{"compound": "gas-phase reaction [InMe2I]2 → 2 InMe2I", "method": "a collision-limit estimate on PBE0-D3(BJ)", "remark": "not checked against measurements", "log10(k∞,max/s⁻¹) at 200 °C": 6.4, "log10(k∞,max/s⁻¹) at 300 °C": 8.6, "log10(k∞,max/s⁻¹) at 400 °C": 10.2}
{"compound": "bare Cu(111)", "system": "reaction Hthd → thd* + H* (by O-H scission; Hthd = 2,2,6,6-tetramethyl-3,5-heptanedione (enol)), 1.48 nm² cell", "method": "optB88-vdW//r²SCAN+rVV10", "remark": "not checked against measurements", "energy of the adsorbed products relative to the separated reactants [eV]": -0.76}
{"compound": "Cu2O(100) with bridging OH at an areal density of 5.6/nm², standing in for copper's native oxide", "system": "reaction Ru(tmm)(CO)3 → Ru(tmm)(CO)2* + CO (Ru(tmm)(CO)3 = tricarbonyl(trimethylenemethane)ruthenium) at a full inhibitor layer of bis(dimethylamino)dimethylsilane (bound by SiMe2(NMe2)2 + H* → SiC4H12N* + C2H7N; 1.4 per nm²), less one molecule per cell,, 1.43 nm² cell, gas at 10 Pa", "method": "transition-state theory on optB88-vdW//r²SCAN+rVV10", "remark": "not checked against measurements; an unconfirmed saddle; with estimated vibrations", "Arrhenius activation energy for reaction from the adsorbed state (250 °C) [eV]": 1.25, "log k (base 10, k in s⁻¹) for the surface reaction from the adsorbed state at 250 °C": 0.9, "common logarithm of the rate coefficient for the reverse process (per second) at 250 °C": 8.2, "log10 of the reaction probability at 250 °C": -9.9}
{"compound": "Mo(110)/TaN/Mo(110) heterostructure with bcc Mo and a melt-and-quench TaN layer of about 10 Å", "system": "mean of 3 small samples, listed from the bottom up, close-packed rows parallel", "method": "r²SCAN + Landauer transport", "remark": "this method missed its lab check on sharp joins of pure metals; a learned potential made the glass", "areal resistance [fΩ m²]": 3.71}
{"compound": "pristine TiN(100)", "system": "Mo(C6H6)2 adsorbed on a full inhibitor layer of acetylacetone (enol) (bound by Hacac → C5H7O2* + ½ H2; 3.4 per nm²), less one molecule per cell,, 1.78 nm² cell", "method": "optB88-vdW//r²SCAN+rVV10", "remark": "not checked against measurements; a structure isn't fully relaxed; its electronic state is in doubt", "adsorption energy for molecular (undissociated) adsorption, negative if favourable [eV]": -0.65}
{"compound": "α-SnO", "space_group": "P4/nmm", "system": "F on O's site, with the pure elements as reservoirs", "method": "HSE06 hybrid DFT", "remark": "an unsure finite-size correction; not checked against measurements", "formation energy with the Fermi level at midgap [eV]": -0.34, "stable charge state q at midgap EF [e]": 1, "defect formation energy of the +1 charge state for EF at the valence band edge [eV]": -0.51}
{"compound": "the gas-phase dissociative ionization e⁻ + SiHClI2 → SiHI2 + Cl⁺ + 2 e⁻", "method": "ωB97M-V//ωB97X-D3(BJ)", "remark": "not checked against measurements", "thermodynamic threshold (T = 0 K) [eV]": 17.52}
{"compound": "gas-phase reaction SiH2(NHtBu)2 + H2O → SiH2(NHtBu)(OH) + tBuNH2", "method": "transition-state theory on CCSD(T)//PBE0-D3(BJ)", "remark": "not checked against measurements; the barrier from the reactants' complex may be much higher", "log10 of the pseudo-first-order rate coefficient (s⁻¹) at 200 °C under 100 Pa of the co-reactant": -6.7, "log10 of the pseudo-first-order rate coefficient (s⁻¹) at 300 °C under 100 Pa of the co-reactant": -5.2, "log10 of the pseudo-first-order rate coefficient (s⁻¹) at 400 °C under 100 Pa of the co-reactant": -4.1}
{"compound": "Σ3 (111)[1-10] symmetric tilt grain boundary in rock-salt HfN", "method": "r2SCAN meta-GGA", "shortest hafnium-hafnium distance [angstrom]": 3.18, "minimum Hf-N distance [angstrom]": 2.24, "shortest nitrogen-nitrogen distance [angstrom]": 2.79}
{"compound": "gaseous Pt(CO)3", "system": "name: tricarbonylplatinum", "method": "PBE0-D3(BJ)//ωB97X-D3(BJ)", "remark": "not checked against measurements", "vertical IP [eV]": 9.40, "vertical electron affinity EA_v [eV]": 1.21, "AEA [eV]": 1.43, "VDE of the anion [eV]": 1.48}
{"compound": "gaseous SnMe3(SiCl3)", "system": "name: trimethyl(trichlorosilyl)tin", "method": "ωB97M-V//ωB97X-D3(BJ)", "weight of Cl-centered 3p orbitals in the vertical-ionization hole orbital [%]": 34, "weight of Sn-centered 5p orbitals in the vertical-ionization hole orbital [%]": 23, "weight of Si-centered 3p orbitals in the vertical-ionization hole orbital [%]": 14, "weight of C-centered 2p orbitals in the vertical-ionization hole orbital [%]": 13, "weight of Si-centered 3s orbitals in the vertical-ionization hole orbital [%]": 7, "contribution from outside the free atoms' occupied shells to the orbital emptied by vertical ionisation [%]": 5}
{"compound": "GaAs (gallium(III) arsenide)", "system": "carbon at an interstitial site, charge 0, spin 1, about Cs symmetry, nucleus: As with 4 Ga at 2.42 to 2.46 Å, 4.91 Å from the atom with the most spin, mean of 2 alike", "method": "HSE06 hybrid DFT", "remark": "the isotropic part lacks core polarization; in a test radical the isotropic part was over 25% off the all-electron value", "⁷⁵As isotropic hyperfine coupling constant a_iso [MHz]": 30.9, "axial hyperfine interaction parameter b for ⁷⁵As (where A∥ = a + 2b) [MHz]": 4.52}
{"compound": "freestanding (100)-oriented cubic Fm-3m ZrO2 thin film with a thickness of 2 cation layers", "system": "bare, held to its symmetry", "method": "r²SCAN on r²SCAN+rVV10 geometries", "remark": "not checked against measurements", "parent bulk phase energy with the monoclinic (P21/c) bulk set to zero [meV per cation]": 167.6}
{"compound": "hydrogenated amorphous silicon carbide (SiC:H) with 42% H (modelled as Si40C44H60)", "system": "reaction Si-H + NH3 → Si-NH2 + H2 of one molecule with one Si-H bond, at one 1.49 Å bond picked for a low transition state, with the attacked Si bonded to 1 H and 3 C, and the leaving H to 1 Si", "method": "r²SCAN on r²SCAN+rVV10 geometries", "remark": "not checked against measurements; the glass is a bond-switching model", "ΔE(free molecule + empty glass → pre-reaction complex) [eV]": -0.13}
{"compound": "clean silicon (001) surface with a 2×1 reconstruction", "system": "reaction GeH2(g) → GeH2* (addition to dangling bonds; the Ge atom bridges the two sites) at neighbouring atoms of two dimers in one row (bare Si and bare Si), 2.36 nm² cell", "method": "r²SCAN+rVV10", "remark": "one of the step's bonds has already formed", "ΔE_ZPE of adsorption, prior to reaction [eV]": 0.14}
{"compound": "CdTe (cadmium telluride)", "space_group": "F-43m, no. 216", "system": "interstitial Li atom at an intrinsic stacking fault (ISF) on (111), charge +1", "method": "r2SCAN meta-GGA", "remark": "not checked against measurements", "minimum segregation energy over sites in the planar fault, for the side of the polar fault on which the defect has the lower energy, negative if bound to the fault [eV]": 0.129, "dopant segregation energy at the most favorable site near the fault, taken from the side of the polar fault with the lower dopant energy, negative values meaning segregation is favored [eV]": 0.004}
{"compound": "clean Ru(0001) vs. amorphous SiO2 with 4.1 OH/nm²", "system": "initial uptake of tricarbonyl(trimethylenemethane)ruthenium after the inhibitor benzotriazole (100 Pa; a layer with a one-molecule gap in each cell wherever it stays), precursor at 10 Pa", "method": "transition-state theory on rev-vdW-DF2//r²SCAN+rVV10 (no better than guessing on published processes)", "remark": "this method missed its lab check on sticking probabilities; first steps on ideal surfaces, not a film's selectivity; one patch of a glass that a learned potential made; the reference surface relaxed to a lower form; the slab has a lower form; this approach missed its lab check on selectivity; uptake on Ru(0001) may be too high; uptake on SiO2 may be too low", "log10 of the relative uptake rate on Ru(0001) versus SiO2 at 150 °C": 15.5, "log10 of the relative uptake rate on Ru(0001) versus SiO2 at 250 °C": 13.9}
{"compound": "an O vacancy with added N near the interface of amorphous Al2O3 on amorphous InGa3Zn2O8", "system": "0.3 Å into the amorphous InGa3Zn2O8 from interface 1", "method": "TASK", "remark": "one site in one model; the same calculation in HSE06 missed its lab check", "ε(0/-1) − E_VBM, a-InGa3Zn2O8 [eV]": 1.39}
{"compound": "La3Ru8B6", "space_group": "Fmmm", "system": "r2SCAN structure, axes a < b < c", "method": "r²SCAN + SOC", "ballistic conductance per unit area across the (001) plane [×10¹⁵ S/m²]": 0.369, "ballistic conductance per unit area across the (100) plane [×10¹⁵ S/m²]": 0.549, "ballistic conductance per unit area across the (010) plane [×10¹⁵ S/m²]": 0.366, "ballistic conductance per unit area across the (110) plane [×10¹⁵ S/m²]": 0.528, "ballistic conductance per unit area across the (101) plane [×10¹⁵ S/m²]": 0.542, "ballistic conductance per unit area across the (011) plane [×10¹⁵ S/m²]": 0.397}
{"compound": "RuAl (ruthenium aluminide)", "space_group": "Pm-3m, no. 221", "system": "crystal surface cut parallel to the (5 5 -1) plane, unreconstructed, vicinal to (110), lowest-energy edge termination in PBEsol at midway chemical potentials, whose least coordinated atom is Al with 7 neighbours, with 0.5 more Al atoms per period than the crystal and its terraces would have", "method": "DFT (PBEsol)", "remark": "not checked against measurements", "γ_surf (chemical potentials midway between the pure elements' limits) [J/m²]": 2.5}
{"compound": "V_O defect in amorphous InGaZnO4 generated with a cooling rate of 270 K/ps", "system": "168-atom sample no. 5", "method": "r²SCAN + transition-state theory", "remark": "a learned potential made the glass; not checked against measurements; corrected for the glass's own relaxation; a lower path may be missing", "log D (base 10, D in cm²/s) for the +2 charge state at 100 °C": -15.2, "log D (base 10, D in cm²/s) for the +2 charge state at 200 °C": -12.6, "log D (base 10, D in cm²/s) for the +2 charge state at 300 °C": -11.0, "log D (base 10, D in cm²/s) for the +2 charge state at 400 °C": -9.8}
{"compound": "low quartz (silicon dioxide)", "system": "sodium on the silicon site", "method": "r²SCAN with HSE06 band edges", "highest stable charge state [e]": 3, "minimum stable charge state [e]": -3}
{"compound": "gas-phase dissociative ionization e⁻ + BF3(thf) → BF3 + THF⁺ + 2 e⁻", "system": "thf: tetrahydrofuran", "method": "r²SCAN-D4//ωB97X-D3(BJ)", "remark": "not checked against measurements", "thermodynamic threshold (T = 0 K) [eV]": 9.66}
{"compound": "(100)-oriented HfF4 surface", "system": "reaction Hf(acac)* + F* + Sn(acac)2(g) → Hf(acac)2* + SnF(acac)(g) at a top Hf atom (originally bonded to 6 F), 1.52 nm² cell", "method": "HSE06-D3(BJ)//r²SCAN+rVV10", "remark": "not checked against measurements; a state may be metastable", "reaction energy for uptake of the ligand [eV]": -0.36}